{"compound": "reaction O2* → 2 O* on Ir(111) precovered with 1.9 (MeCp) per nm²", "system": "1.61 nm² surface supercell", "method": "r2SCAN+rVV10//rev-vdW-DF2", "remark": "the same calculation in rev-vdW-DF2 missed its lab check on clean surfaces' barriers; any barrier to entering the layer is left out", "energy of the transition state relative to the gas-phase reactant [eV]": -1.54}
{"compound": "Ta(SiH3)F3⁺ formation from gas-phase Ta(SiH3)F4 (e⁻ + Ta(SiH3)F4 → Ta(SiH3)F3⁺ + F + 2e⁻)", "method": "r2SCAN-D4//ωB97X-D3(BJ)", "remark": "not checked against measurements", "thermochemical threshold energy at 0 K [eV]": 13.27}
{"compound": "amorphous indium gallium oxide with an atomic In:Ga ratio of 1:2", "system": "O atom (bonded to 3 Ga at 1.86 to 1.92 Å), melt-quench model no. 1, without defects", "method": "r2SCAN meta-GGA", "remark": "such values missed their lab check; a learned potential made the glass", "quadrupole coupling C_Q of ¹⁷O [MHz]": 4.92, "field-gradient asymmetry η": 0.65}
{"compound": "indium- and lanthanum-codoped wurtzite AlN, with 4.17% and 4.17% of cation sites occupied, respectively", "system": "fully relaxed, single Al44In2La2N48 SQS, single domain", "method": "r2SCAN+rVV10", "remark": "this method missed its lab check", "piezoelectric constant d33 [pm/V]": 5.6, "piezoelectric constant d31 [pm/V]": -2.4, "piezoelectric constant d15 [pm/V]": -4.0, "piezoelectric constant d33,f of a clamped film (along c) [pm/V]": 4.15}
{"compound": "unsupported monoclinic θ-Al2O3(010) film (C2/m, 9 cation layers)", "system": "indices in the a, b, c = 11.8, 2.9, 5.6 Å setting, adsorbate-free", "method": "one-shot HSE06 on r2SCAN+rVV10 orbitals and geometries", "remark": "not checked against measurements; the k-mesh can miss a band edge", "electron affinity (from the bulk band edge, mean of both faces) [eV]": 1.84}
{"compound": "InGaZnO4 (amorphous, quench rate = 270 K/ps)", "system": "O atom (bonded to 1 In and 3 Zn at 1.94 to 2.22 Å), melt-quench model no. 5, without defects", "method": "HSE06 on r2SCAN geometries", "remark": "such values missed their lab check; a learned potential made the glass; the sign means little, as η is near 1", "quadrupole coupling C_Q of ¹⁷O [MHz]": -1.66}
{"compound": "AlCl3 adsorbed on hydroxylated tetragonal SrTiO3(001), SrO-ended, with 3.3 OH that bridge two Sr and 3.3 lattice OH per nm²", "system": "coverage 0.83 per nm², intact", "method": "r2SCAN+rVV10", "remark": "the real surface's reconstruction is left out; the surface is metastable, as it has a lower form", "deformation energy of the surface [eV]": 1.36, "deformation energy of the adsorbate [eV]": 2.56, "interaction energy of the deformed adsorbate and surface [eV]": -8.24, "nonlocal dispersion term of the adsorption energy [eV]": -0.46, "zero-point energy change on adsorption [eV]": 0.04, "highest harmonic wavenumber of the adsorbate [cm-1]": 734}
{"compound": "N2 adsorbate on CoSi2(111), Si-terminated", "method": "r2SCAN+rVV10//rev-vdW-DF2", "remark": "the same calculation in rev-vdW-DF2 missed its lab check on binding energies", "harmonic free energy of adsorption at 10 Pa (200 °C) [eV]": 0.76, "harmonic free energy of adsorption at 10 Pa (300 °C) [eV]": 0.93, "harmonic free energy of adsorption at 10 Pa (400 °C) [eV]": 1.10}
{"compound": "reaction Rh(acac)(cod)* → Rh(acac)* + cod* on Rh(211)", "system": "acac: acetylacetonate, cod: 1,5-cyclooctadiene", "method": "r2SCAN+rVV10//rev-vdW-DF2", "remark": "this method puts whole depositions too far uphill; the slab's lower magnetic state isn't used", "reaction energy (each species adsorbed separately) [eV]": -1.19}
{"compound": "amorphous-phase Y2Si2O7", "system": "reaction Y-O + H2O → Y-OH + H-O of one molecule with one Y-O bond, at one 2.26 Å bond picked for a low product, with the attacked Y bonded to 8 O, and the leaving O to 1 Si and 2 Y at angles of 98° and 141° to the bond, at the transition state", "method": "r2SCAN+rVV10", "remark": "a learned potential made the glass; other bonds change too; the attacked bond doesn't fully break; a higher saddle may lie on the way", "imaginary wavenumber with the rest of the glass held still [cm-1]": 378, "distance from the attacked Y to the leaving O [Å]": 2.86, "distance from the attacked Y to the molecule's O [Å]": 2.39, "distance from the molecule's O to the transferred H [Å]": 1.19, "distance from the leaving O to the transferred H [Å]": 1.26}
{"compound": "otherwise hydrogen-terminated Si(111) surface", "system": "band of the Si-Ge stretch of GeH3 bonded to Si (mixed with the motion of the slab's own bonds; one mode per cell) at the reacting site after the step GeH4(g) → GeH3* + H* (at two neighbouring top atoms (bare Si and bare Si)), 1.2 nm² supercell", "method": "rev-vdW-DF2", "remark": "not checked against measurements; the product may have lower forms; less sure, as it couples to atoms that were held", "infrared intensity (per cell, field normal to the surface) [km/mol]": 0.1}
{"compound": "amorphous Si3N4 with 4.3 NH2 and 4.3 NH per nm²", "system": "bis(cyclopentadienyl)dihydridomolybdenum adsorbed on a full inhibitor layer of acetylacetone (enol) (bound by Hacac + NH2* → C5H7O2* + NH3; 3.4 per nm²), 1.16 nm² cell", "method": "r2SCAN+rVV10", "remark": "not checked against measurements; one patch of a glass that a learned potential made; the slab has a lower form", "molecular adsorption energy (negative if bound) [eV]": -0.68}
{"compound": "amorphous indium gallium oxide with an atomic In:Ga ratio of 1:1", "system": "Ga atom (neighbours O at 1.83, 1.84 and 1.88 Å; H at 1.58 Å; nearest metal Ga at 2.97 Å; 1.58 Å from the defect) at an O vacancy holding one H (charge 0; as H on metal; the missing O was bonded to 2 In and 1 Ga; nearest metals Ga at 1.8 Å, In at 2.3 Å, In at 2.6 Å, In at 3.7 Å and In at 3.7 Å)", "method": "r2SCAN meta-GGA", "remark": "a learned potential made the glass; it may ionize in a larger cell; this form is never the stable one in HSE06", "net s spin on the atom (in its PAW sphere) [electrons]": 0.009, "net p spin on the atom (in its PAW sphere) [electrons]": 0.012, "net d spin on the atom (in its PAW sphere) [electrons]": 0.001}
{"compound": "one Co atom on free-standing monolayer h-BN with a single B vacancy, at 6% biaxial tension", "method": "r2SCAN+rVV10", "remark": "this method missed its lab check", "binding energy (at its deepest site, against the free atom, positive if bound) [eV]": 8.97, "energy relative to bulk Co (at its deepest site) [eV]": -4.08, "energy relative to an adatom on the pristine sheet (at its deepest site) [eV]": -7.97}
{"compound": "monoclinic ZrO2", "system": "H interstitial neighboring the H interstitial (H_i–H_i), charge +1, spin 1/2, about C1 symmetry, nucleus: Zr with 7 O at 2.07 to 2.27 Å, 3.25 Å from the atom with the most spin", "method": "DD-PBE0 on HSE06 geometries", "remark": "this charge is never the stable one", "net spin on the atom (in its Voronoi cell) [electrons]": 0.146}
{"compound": "the gas-phase dissociative electron attachment e⁻ + GaF3 → GaF2 + F⁻", "method": "CCSD(T)//ωB97X-D3(BJ)", "remark": "not checked against measurements", "thermochemical threshold energy at 0 K [eV]": 1.91}
{"compound": "amorphous oxide with a metal composition of In:Ga:Zn = 1:3:2", "system": "melt-quench model no. 5, without defects", "method": "HSE06 ΔSCF on r2SCAN geometries", "remark": "such values missed their lab check; a learned potential made the glass", "change in the mean binding-energy difference O 1s less In 3d (relative to crystalline In2O3) [eV]": 0.22, "change in the mean binding-energy difference O 1s less Ga 2p (relative to crystalline β-Ga2O3) [eV]": -0.24, "change in the mean binding-energy difference O 1s less Zn 2p (relative to crystalline ZnO) [eV]": -0.26}
{"compound": "gas-phase dissociative electron attachment e⁻ + AuMe(C2H4) → AuMe⁻ + C2H4", "method": "PBE0-D3(BJ)//ωB97X-D3(BJ)", "remark": "not checked against measurements", "thermochemical threshold energy at 0 K [eV]": 0.64}
{"compound": "SiO2 on (110)-oriented Si0.75Ge0.25 strained to match the silicon lattice", "system": "Si atom (bonded to 3 Si at 2.34 to 2.38 Å; 2.3 Å from the defect's centre; 2.5 Å into the Si0.75Ge0.25 from the interface) at a Si vacancy (charge -1; spin moment 1 μB; 4.5 Å into the Si0.75Ge0.25 from the interface) in a stack", "method": "HSE06 ΔSCF", "remark": "atoms' shifts narrowly missed their lab check; one small model of the interface; the mean of any spin-split line; the frozen core made Si's shifts 12% too large in test molecules", "core-level Si 2p binding-energy shift (relative to the mean line inside the Si0.75Ge0.25 without the defect) [eV]": -1.24}
{"compound": "Mn + Mo system (two neutral atoms in free space)", "system": "putative electronic ground state", "method": "scalar-relativistic r2SCAN", "energy of the next electron configuration found above the lowest (1.8 Å apart) [eV]": 0.13, "energy of the next electron configuration found above the lowest (2 Å apart) [eV]": 0.01, "energy of the next electron configuration found above the lowest (2.2 Å apart) [eV]": 0.19}
{"compound": "In-doped wurtzite AlN with In on 25% of cation sites, filling adjacent (0001) planes one after another", "system": "variable-cell relaxation to zero stress, Al36In12N48 supercell", "method": "HSE06 on r2SCAN+rVV10 geometries", "remark": "this method missed its lab check", "calculated band gap (counting any defect levels) [eV]": 2.62}
{"compound": "polar orthorhombic (Pca21) HfO2 with Ca on 3.12% of the cation sites and compensating vacancies on 1.56% of the O sites", "system": "stress-free, one quasi-random Hf31CaO63 cell", "method": "HSE06 hybrid DFT", "remark": "not checked against measurements", "lattice constant a [Å]": 5.249, "lattice constant b [Å]": 5.038, "lattice constant c [Å]": 5.081}
{"compound": "amorphous MoO3 slab with a surface OH density of 4.1 per nm², modeling the native oxide on molybdenum", "system": "reaction EtOH → OEt* + H* (by O-H scission; EtOH = ethanol), 1.46 nm² supercell, gas pressure 10 Pa", "method": "transition-state theory on HSE06-D3(BJ)//r2SCAN+rVV10", "remark": "r2SCAN+rVV10 missed its lab check on sticking probabilities; a lower path may exist; one patch of a glass that a learned potential made; with estimated vibrations", "log10 of the rate constant of the reaction from the adsorbed state in s⁻¹ (250 °C)": 1.5}
{"compound": "Ge-doped polar orthorhombic Hf0.5Zr0.5O2 (Pca2₁) with Ge on 9.38% of cation sites", "system": "stress-free, single Zr15Hf14Ge3O64 special quasirandom structure, collective polarization reversal through the Pbcm intermediate with oxygen crossing the cation planes", "method": "r2SCAN+rVV10", "mean travel of the anions relative to the cations [Å]": 0.844, "effective charge of an anion over its travel [e]": -2.04}
{"compound": "reaction AlCpI2* → AlI2* + (Cp)* on Al-terminated θ-CuAl2(001)", "method": "RPBE//rev-vdW-DF2", "remark": "an adsorbate has partly split", "activation barrier from the adsorbed reactant [eV]": 0.77}
{"compound": "clean (110) surface of molybdenum", "system": "one impact of a neutral 5 eV H atom, incident along the normal, on a line that passes 0.87 Å from Mo at the top and 0.84 Å from Mo 2.1 Å below the top, slab at 0 K, at the moment of the greatest force on the projectile", "method": "r2SCAN meta-GGA", "remark": "not checked against measurements; one trajectory, not a mean; leaves out the loss to the electrons, which may be larger", "potential energy (relative to the slab at rest and the projectile far away) [eV]": 1.12}
{"compound": "I + Hg system (two neutral atoms in free space)", "system": "putative electronic ground state", "method": "scalar-relativistic r2SCAN", "highest occupied orbital energy (0.9 Å apart) [eV]": -2.58, "highest occupied orbital energy (1 Å apart) [eV]": -2.38, "highest occupied orbital energy (1.1 Å apart) [eV]": -2.62, "highest occupied orbital energy (1.2 Å apart) [eV]": -3.01, "highest occupied orbital energy (1.3 Å apart) [eV]": -3.38, "highest occupied orbital energy (1.4 Å apart) [eV]": -3.70}
{"compound": "the aqueous cleavage of the Si-C bond of Si(OH)2F-CH3 (a cluster model of a low-k organosilicate) by HF", "system": "3 further explicit waters, etchant at 1 mol/L, associative path", "method": "LC-ωPBE-D3(BJ)/SMD//B3LYP-D4", "remark": "this method missed its lab check", "Gibbs energy barrier at 25 °C (largest rise from the reactants or any minimum reached first) [kJ/mol]": 152.0, "log10 of the Eyring rate per bond in s⁻¹ (25 °C, 1 mol/L of etchant)": -13.8}
{"compound": "P6_3mc GaN with a substitutional O_N concentration of 9.2×10²⁰ cm⁻³ (2.08% of N sites)", "system": "periodic dopants in charge state q = 0, undoped lattice parameters from r2SCAN, w/o SOC", "method": "TASK on r2SCAN geometries", "remark": "the same calculation in HSE06 missed its lab check", "Fermi level above the valence band edge [eV]": 4.002, "rise of the absorption edge [eV]": 1.181, "optical effective mass of the electrons [m_e]": 0.412, "unscreened plasma energy [eV]": 1.75}
{"compound": "unmodified HfO2(-111) in the monoclinic phase", "system": "ordered monolayer of the carboxylic acid C12H22O2 (R-COOH → RCOO* + H*, R = undec-10-enyl, H* on a surface anion)", "method": "rev-vdW-DF2", "remark": "not checked against measurements; a small difference, which magnifies errors", "reaction energy per added molecule (on going from 2.29 to 4.58 per nm², negative if favourable) [eV]": -2.3}
{"compound": "NH adlayer on Si-terminated Mo3Si(110)", "system": "1.35 nm² surface supercell", "method": "rev-vdW-DF2", "work function (0.7 per nm²) [eV]": 4.49, "mean Bader charge per adsorbate (0.7 per nm²) [e]": -1.21, "work function (3.0 per nm²) [eV]": 3.95, "mean Bader charge per adsorbate (3.0 per nm²) [e]": -1.22, "work function (5.9 per nm²) [eV]": 3.01, "mean Bader charge per adsorbate (5.9 per nm²) [e]": -1.22}
{"compound": "isolated slab with 8 metal-atom layers built from bulk ferroelectric Pca21 Hf0.5Zr0.5O2 in the (110) orientation", "system": "polarization along c, alternating Hf and Zr planes, 1 O per 37 Å² cell on each surface replaced by 2 Cl each", "method": "one-shot HSE06 on r2SCAN+rVV10 orbitals and geometries", "remark": "not checked against measurements", "surface energy (mean of both faces, relative to the crystal and free HCl and H2O at 0 K) [J/m²]": 0.48, "energy relative to the bulk monoclinic (P21/c) phase and free HCl and H2O at 0 K [meV per cation]": 203.8, "energy of the crystal that it was cut from relative to the bulk monoclinic (P21/c) phase [meV per cation]": 66.7, "energy change from the bare film (per O replaced by 2 Cl, taking up HCl and giving off H2O, negative if favorable) [eV]": -2.562, "change in ionisation energy from the bare film (from the bulk band edge, mean of both faces) [eV]": 2.72}